First-principles data

hydroxylated (101) face of α-cristobalite SiO2 with 4.9 OH nm⁻² present as single silanols, band of the umbrella of CH3 bonded to Hf (one mode per cell) at the reacting site after the step O-H* + Hf(MeCp)2Me(OMe) → O-Hf(MeCp)Me(OMe)* + MeCpH, 1.6 nm² surface cell
functional: rev-vdW-DF2
remark: such values missed their lab check in r2SCAN+rVV10; the product may have lower forms
band position (harmonic approximation): 1142 cm⁻¹